Crystal; Symmetry; Case; Method; Reflectance at 633 nm [%]; Plasmonic quality factor −ε_1/ε_2 at 633 nm; L*; a* value; Yellowness (b*); Metric chroma (C*)
PdAuO2; C2/m; wavelength: 633, thickness: 10; r2SCAN; 34; 0.00; 63; 2; -1; 3
Ga2BiSb; I-42d; wavelength: 633, thickness: 10; PBEsol; 42; 0.00; 70; 4; -5; 7